HSE06 run on near-interface O interstitial in the m-HfO2(001)/a-SiO2 stack, host a-SiO2, depth from interface 1: 5.5 Å, bonded neighbors: 1 O at q = +2, 2 Si at q = -2 (remark: one site in one model; a metastable level; includes a wider rearrangement of the stack; not converged with the cell's size; its depth differs with its charge; this method missed its lab check) finished: (-1/-2) charge transition level above the VBM of monoclinic HfO2 = 0.62 eV, (-1/-2) charge-state transition energy measured downward from the bottom of the monoclinic HfO2 conduction band = 5.06 eV, (-1/-2) charge transition level above the VBM of amorphous SiO2 = 1.17 eV, separation between the amorphous SiO2 conduction-band edge and the -1/-2 trap level, E_C − E_t = 6.30 eV